Simulation summary

Compound	Space group	Case	Functional	Remark	Result
trigonal Pd₂Al₃	P-3m1, trigonal	complex of nitrogen at an interstitial site and an aluminum vacancy, Al vacancy at Wyckoff 1a	r2SCAN + defect scattering theory	not checked against measurements; only metastable, as the same atoms are lower as a pair	Δρ0,avg/c in the dilute limit 41.1 μΩ cm per at.%; dρ_0,a/dc (c → 0) 33.3 μΩ cm per at.%; dilute-limit defect resistivity per at.% for current along c 56.8 μΩ cm per at.%
non-crystalline Ga-Zn oxide of metal composition Ga:Zn = 5:1	-	Zn atom (bonded to 5 O; 3.79 Å from the defect) at an O vacancy holding one H (charge -1; as H on metal; the missing O was bonded to 3 Ga; nearest metals Ga at 1.6 Å, Ga at 1.7 Å, Ga at 2.1 Å, Ga at 3.2 Å and Ga at 3.6 Å)	r2SCAN meta-GGA	such values missed their lab check; a learned potential made the glass; metals trap two of the electrons	electric quadrupole interaction constant C_Q(⁶⁷Zn) -9.9 MHz; quadrupolar asymmetry parameter ηQ 0.29
pristine (-111) facet of m-HfO₂	-	C atom (in C2H6N; bonded to 3 H and N; one of 2 alike) of the adsorbed product of the step SiH(NMe2)3 → SiH(NMe2)2* + NMe2*, θ = 0.76 nm⁻²	HSE06 ΔSCF on r2SCAN+rVV10 geometries	not checked against measurements; the product may have lower forms	C 1s core-electron binding energy shift (ΔCEBE) from C attached to 3 H and one N in gaseous (Me2N)3SiH -1.10 eV
a-InGaZnO (In:Ga:Zn = 2:3:1)	-	O atom (bonded to 3 Ga and 1 Zn at 1.87 to 2.29 Å), quenched, defect-free, sample ID 7	r2SCAN meta-GGA	such values missed their lab check; a learned potential made the glass	nuclear quadrupole coupling constant C_Q of ¹⁷O 2.39 MHz; quadrupolar asymmetry parameter ηQ 0.78
pre-reaction complex for the gas-phase abstraction reaction IrCl(CO)₃ + CH₃ → Ir(CO)₃ + CH₃Cl	-	total electron spin 1/2	ωB97M-V//ωB97X-D3(BJ)	not checked against measurements; strong spin-orbit coupling is left out	H − H(separated reactants) at 298 K -78.5 kJ mol⁻¹
wurtzite GaN	P63mc	Fe on Ga's site next to Sn on Ga's site, net spin 5 μB at charge +1 and 4 μB at charge 0, in a metastable form at charge 0	DD-r2SCAN	such values missed their lab check	reorganization energy in charge state +1, from the optimized geometry of charge state 0 0.57 eV; HR factor, q = +1, starting at the q = 0 geometry 8.2; effective phonon frequency ħΩ for charge state +1 in the +1/0 configuration coordinate diagram 64 meV; reorganization energy in charge state 0, from the optimized geometry of charge state +1 0.54 eV; HR factor, q = 0, starting at the q = +1 geometry 8.2; effective phonon frequency ħΩ for charge state 0 in the +1/0 configuration coordinate diagram 60 meV
bixbyite In₂O₃	-	ruthenium-for-indium substitution, In site, CN = 6 (O), d_avg = 2.18 Å, M = 3 μB (q = +2), 2 μB (q = +1)	r2SCAN + one-dimensional multiphonon theory with HSE06 coupling	from an extrapolated curve; other routes probably dominate; depends on where the coupling is taken; such values missed their lab check badly, and real capture can be far faster	electron trapping cross-section at 300 K, direct multiphonon mechanism, trap charge +2 before capture 1.9e-14 cm²
unpassivated diamond (100) 2×1 with symmetric dimers	-	O atom (bonded to H and C; donating an H bond to O) of intact adsorbed acetylacetone (enol), θ = 0.99 nm⁻²	HSE06 ΔSCF on r2SCAN+rVV10 geometries	not checked against measurements; at best metastable, as a reacted form is lower	core-level O 1s binding-energy shift relative to O bonded to H and C in gaseous Hacac -1.28 eV